Simulation summary

MgCdZnTe3(10-10) surface in P6_3mc, no. 186, 7.7 Å thick film / revPBE / electron affinity 3.43 eV
ferroelectric orthorhombic zirconia(100) surface, 7.8 Å thick film / DFT (PBE) / electron affinity 3.59 eV [expt.: ZrO2 (phase not stated): electron affinity 2.5 eV]
cesium nickel chloride(11-20) surface in P6_3/mmc, no. 194, 14.2 Å thick film / vdW-DF2 / electron affinity 4.69 eV
BiI3 in P-31m, sheet, 1 layer / HSE06 hybrid DFT / electron affinity 3.78 eV